Computed values

Within r2SCAN+rVV10, Pm-3m KMgF3(100) on R-3m LiCoO2(10-14) is found to have a work per unit area to separate the interface into two free surfaces of 1.67 J m-2, a closest atomic contact across the interface of 2.01 Å and an interfacial dipole of -0.731 eV.
F-43m ZnS(110) on Pn-3m Cu2O(110) was studied in r2SCAN+rVV10, where its work per unit area to separate the interface into two free surfaces equals 0.883 J m-2, its closest atomic contact across the interface equals 2.02 Å and its interfacial dipole equals 0.250 eV.
Within r2SCAN+rVV10, GaGeTe (0001) covered by MoO₃ (100) is found to have a work per unit area to separate the interface into two free surfaces of 0.234 J m-2, a closest atomic contact across the interface of 3.29 Å and an interfacial dipole of 1.33 eV.
SnO₂ (110) covered by Ba₃P₁₄ (010) was studied in r2SCAN+rVV10, where its work per unit area to separate the interface into two free surfaces equals 1.26 J m-2, its closest atomic contact across the interface equals 2.51 Å and its interfacial dipole equals -1.13 eV.
Within r2SCAN+rVV10, Ho₂O₃ (100) covered by MgS (100) is found to have a work per unit area to separate the interface into two free surfaces of 0.807 J m-2, a closest atomic contact across the interface of 1.87 Å and an interfacial dipole of -0.577 eV.
Within r2SCAN+rVV10, P-3m1 MgBr2(0001) on P42/mnm TiO2(110) is found to have a work per unit area to separate the interface into two free surfaces of 0.226 J m-2, a closest atomic contact across the interface of 3.09 Å and an interfacial dipole of -0.0242 eV.
Within r2SCAN+rVV10, Fm-3m BaTe(100) on Fd-3m Gd2Ti2O7(100) is found to have a work per unit area to separate the interface into two free surfaces of 0.736 J m-2, a closest atomic contact across the interface of 2.41 Å and an interfacial dipole of 0.191 eV.
Within r2SCAN+rVV10, NaH (100) covered by Rb₂O (111), fit 2 is found to have a work per unit area to separate the interface into two free surfaces of 0.143 J m-2, a closest atomic contact across the interface of 3.17 Å and an interfacial dipole of -0.281 eV.
Within r2SCAN+rVV10, SrO (100) covered by V₃Si (100) (remark: this method failed a lab check: work of separation) is found to have a work per unit area to separate the interface into two free surfaces of 1.41 J m-2.
Within r2SCAN+rVV10, Y₂SiO₅ (201̄) covered by Lu₂SiO₅ (201̄) is found to have a work per unit area to separate the interface into two free surfaces of 2.72 J m-2, a closest atomic contact across the interface of 2.13 Å and an interfacial dipole of 0.0869 eV.
Fm-3m Pt(100) on I41/a SrMoO4(001) was studied in r2SCAN+rVV10 (remark: this method failed a lab check: work of separation), where its work per unit area to separate the interface into two free surfaces equals 0.849 J m-2.
NiPS₃ (001) covered by Li₂O (111) was studied in r2SCAN+rVV10, where its work per unit area to separate the interface into two free surfaces equals 0.365 J m-2, its closest atomic contact across the interface equals 2.62 Å and its interfacial dipole equals -0.506 eV.
ZnSe (110) covered by LiBr (100) was studied in r2SCAN+rVV10, where its work per unit area to separate the interface into two free surfaces equals 0.329 J m-2, its closest atomic contact across the interface equals 2.64 Å and its interfacial dipole equals -0.437 eV.
Within r2SCAN+rVV10, GdNbO₄ (010) covered by CaMoO₄ (001) is found to have a work per unit area to separate the interface into two free surfaces of 1.46 J m-2, a closest atomic contact across the interface of 2.42 Å and an interfacial dipole of -0.166 eV.
cubic TaN (100) covered by TaRu (101) was studied in r2SCAN+rVV10, where its work per unit area to separate the interface into two free surfaces equals 4.04 J m-2, its closest atomic contact across the interface equals 2.13 Å and its interfacial contact potential equals 1.46 eV.
Within r2SCAN+rVV10, Ca₂SnO₄ (101) covered by KBr (100), fit 2 is found to have a work per unit area to separate the interface into two free surfaces of 0.449 J m-2, a closest atomic contact across the interface of 2.55 Å and an interfacial dipole of -0.225 eV.
Within r2SCAN+rVV10, GaS (0001) covered by MgF₂ (100) is found to have a work per unit area to separate the interface into two free surfaces of 0.215 J m-2, a closest atomic contact across the interface of 3.08 Å and an interfacial dipole of 0.111 eV.
Within r2SCAN+rVV10, hexagonal CuI (0001)A covered by hexagonal BN (0001) is found to have a work per unit area to separate the interface into two free surfaces of 0.278 J m-2, a closest atomic contact across the interface of 2.29 Å and an interfacial dipole of -0.874 eV.
RbYS₂ (101̄4) covered by KLaO₂ (0001) was studied in r2SCAN+rVV10, where its work per unit area to separate the interface into two free surfaces equals 0.285 J m-2, its closest atomic contact across the interface equals 2.77 Å and its interfacial dipole equals -1.21 eV.
Within r2SCAN+rVV10, R-3m Sb2Te3(0001) on R3m KBrO3(11-20) is found to have a work per unit area to separate the interface into two free surfaces of 0.223 J m-2, a closest atomic contact across the interface of 3.21 Å and an interfacial dipole of 0.0544 eV.
Within r2SCAN+rVV10, Fm-3m LaS(100) on Im-3m Na(100) is found to have a work per unit area to separate the interface into two free surfaces of 0.639 J m-2, a closest atomic contact across the interface of 2.74 Å and an interfacial contact potential of -0.591 eV.
Im-3m Fe(100) on Cmcm Sr3Sn2O7(100) was studied in r2SCAN+rVV10 (remark: this method failed a lab check: work of separation), where its work per unit area to separate the interface into two free surfaces equals 1.09 J m-2.
Within r2SCAN+rVV10, Y₂GeO₅ (101̄) covered by Au (100) (remark: this method failed a lab check: work of separation) is found to have a work per unit area to separate the interface into two free surfaces of 0.738 J m-2.
Within r2SCAN+rVV10, Fm-3m Al(110) on F-43m ZnS(110) (remark: this method failed a lab check: work of separation) is found to have a work per unit area to separate the interface into two free surfaces of 0.652 J m-2.
Fm-3m NbC(100) on Pnma Ni2Si(100) was studied in r2SCAN+rVV10, where its work per unit area to separate the interface into two free surfaces equals 3.46 J m-2, its closest atomic contact across the interface equals 1.84 Å and its interfacial contact potential equals -0.875 eV.
RbHoSe₂ (0001) covered by NaBr (100), fit 2 was studied in r2SCAN+rVV10, where its work per unit area to separate the interface into two free surfaces equals 0.127 J m-2, its closest atomic contact across the interface equals 3.41 Å and its interfacial dipole equals 0.352 eV.
Within r2SCAN+rVV10, Pd (001) bonded to SiO₂ (0001) (quartz type) (remark: this method failed a lab check: a work of adhesion's change between two substrates) is found to have a reversible work per unit area to separate the interface into two free surfaces of 0.410 J m-2, a work of adhesion (capped at twice the metal surface energy) of 0.414 J m-2 and a contact angle (CA) of 143 deg.
KHgF₃ (100) covered by CdF₂ (111) was studied in r2SCAN+rVV10, where its work per unit area to separate the interface into two free surfaces equals 0.674 J m-2, its closest atomic contact across the interface equals 2.24 Å and its interfacial dipole equals 0.614 eV.
rhombohedral Ga₂O₃ (011̄2) covered by B₆O (011̄2) was studied in r2SCAN+rVV10, where its work per unit area to separate the interface into two free surfaces equals 3.30 J m-2, its closest atomic contact across the interface equals 1.45 Å and its interfacial dipole equals 2.13 eV.
Within r2SCAN+rVV10, MgB₉N (101̄1) covered by MgI₂ (0001) is found to have a work per unit area to separate the interface into two free surfaces of 0.349 J m-2, a closest atomic contact across the interface of 2.50 Å and an interfacial dipole of -1.17 eV.
BaZnO₂ (101̄0) covered by CsCl (110), fit 4 was studied in r2SCAN+rVV10, where its work per unit area to separate the interface into two free surfaces equals 0.694 J m-2, its closest atomic contact across the interface equals 2.48 Å and its interfacial dipole equals -0.390 eV.
SrHfO₃ (010) covered by V₂B₃ (010) was studied in r2SCAN+rVV10 (remark: this method failed a lab check: work of separation), where its work per unit area to separate the interface into two free surfaces equals 3.44 J m-2.